hybrid DFT (HSE06) gives a neutral As-on-Cu antisite (site 1 of 3) in Ca2Cu4GeAs3 (space group P-4m2) (30-atom cell) a DOS near EF (about ±0.4 eV) of 0.163 states/eV per atom.
hybrid DFT (HSE06) predicts that a neutral Fe vacancy in LaFe4Al8 (space group I4/mmm) (26-atom cell) has a DOS near EF (about ±0.4 eV) of 0.303 states/eV per atom, a spin polarization near the Fermi level of -20.09 %, a total spin moment ms of the cell of 17.47 μB and a largest local spin magnetic moment μ_spin of 2.815 μB.
DFT (r2SCAN) gives Fe2PdNi (space group I4/mmm) a DOS near EF (about ±0.4 eV) of 0.572 states/eV per atom, a spin polarization near the Fermi level of -55.94 % and a largest local spin magnetic moment μ_spin of 3.024 μB.
DFT (r2SCAN) predicts that In substituting for Cu (InCu) (4-fold site) in paramelaconite (Cu4O3) (1/16 substitution) has a DOS near EF (about ±0.4 eV) of 0.165 states/eV per atom, a spin polarization near the Fermi level of -82.07 %, a total spin moment ms of the cell of 6 μB and a largest local spin magnetic moment μ_spin of 0.570 μB.
r2SCAN+SOC gives As substituting for Ge (AsGe) in Ge1 Pt1 Sn1 (space group F-43m, cubic) (1/8 substitution) a DOS near EF (about ±0.4 eV) of 0.392 states/eV per atom.
r2SCAN+D3(BJ)+SOC predicts that Al1 Au2 In1 Ti2 (space group Amm2, orthorhombic) (remark: doubtful: the average over energy may be far from the value at the Fermi level itself, and can even change the other way) has a DOS near EF (about ±0.4 eV) of 0.770 states/eV per atom.
HSEsol gives a neutral Nb vacancy (site 2 of 2) in HfTaNbN3 (space group P3m1) (48-atom cell) a DOS near EF (about ±0.4 eV) of 0.243 states/eV per atom.
optB86b-vdW gives Ag1 Ba2 Ir3 Sn4 (space group C222, orthorhombic) a DOS near EF (about ±0.4 eV) of 0.692 states/eV per atom.